Computed values

| Formula | Symmetry | System | Method | Remark | Defect formation energy [eV] |
|---|---|---|---|---|---|
| Ba2 Mo1 O4 | I4/mmm, no. 139 | neutral molybdenum vacancy defect, 35-atom host supercell, chemical potentials taken from the elemental phases | DFT (PBEsol) | - | 1.42 |
| Rh2 Si1 Ti1 | I4/mmm, no. 139 | neutral titanium on the silicon site, 32-atom host supercell, chemical potentials taken from the elemental phases | DFT (PBEsol) | - | 0.92 |
| In2 N2 Sr1 | P63/mmc, no. 194 | neutral indium vacancy defect, 40-atom host supercell, chemical potentials taken from the elemental phases | r2SCAN meta-GGA | - | 4.49 |
| As4 In7 P3 | Imm2, no. 44 | neutral hydrogen interstitial defect, 28-atom host supercell, chemical potentials taken from the elemental phases | DFT (PBEsol) | doubtful | 1.32 |
| InGa5Al2Sb8 | P1 | neutral Ga-on-Al antisite (site 1 of 2), 32-atom cell, from the pure elements | HSE06 hybrid DFT | doubtful: it includes the strain energy of another functional's geometry | 0.09 |
| C1 In2 O1 Y6 | Fm-3m, no. 225 | neutral indium self-interstitial, 30-atom host supercell, chemical potentials taken from the elemental phases | PET-OMAD-S (machine-learned potential) | - | 3.25 |
| Hf2Nb2TiC5 | R3m | neutral Hf vacancy (site 2 of 2), 40-atom cell, from the pure elements | r2SCAN-L | doubtful: it includes the strain energy of another functional's geometry | 6.32 |
| Cu1 Hf1 Zr2 | P4/mmm, no. 123 | neutral zirconium self-interstitial, 32-atom host supercell, chemical potentials taken from the elemental phases | DFT-LDA | doubtful: it includes the strain energy of another functional's geometry | 2.10 |
| Mn7 O12 Y1 | Im-3, no. 204 | neutral oxygen vacancy defect, 40-atom host supercell, chemical potentials taken from the elemental phases | DFT (PBEsol) | not the ground state | 3.99 |
| Ca1 Cu2 Ge2 Sc1 | P-3m1, no. 164 | neutral scandium vacancy defect, 24-atom host supercell, chemical potentials taken from the elemental phases | PET-MAD-S 1.6 (machine-learned potential) | - | 3.21 |
| In6 P5 Sb1 | P3m1, no. 156 | neutral phosphorus vacancy defect (site 3 of 5), 36-atom host supercell, chemical potentials taken from the elemental phases | DFT (PBEsol) | - | 2.04 |
| Co2 Fe2 Mn1 Ni7 | P-4m2, no. 115 | neutral carbon interstitial defect, 48-atom host supercell, chemical potentials taken from the elemental phases | DFT (PBEsol) | - | 0.26 |
| Cd5 Mg1 Te6 | P-4m2, no. 115 | neutral magnesium on the cadmium site (site 1 of 3), 24-atom host supercell, chemical potentials taken from the elemental phases | HSE06 hybrid DFT | doubtful: it includes the strain energy of another functional's geometry | -0.89 |
| As1 Li1 Mn1 | P4/nmm, no. 129 | neutral manganese on the lithium site, 24-atom host supercell, chemical potentials taken from the elemental phases | SevenNet-l3i5 (machine-learned potential) | - | 0.98 |
| Ag1 Cu1 Ir1 Mg3 Y3 | P3, no. 143 | neutral magnesium vacancy defect, 27-atom host supercell, chemical potentials taken from the elemental phases | r2SCAN meta-GGA | - | 1.46 |
| Co1 Rh4 | I4/m, no. 87 | neutral cobalt on the rhodium site, Co-rich case, periodic cell with 30 atoms | BEEF-vdW | doubtful: it includes the strain energy of another functional's geometry | 0.00 |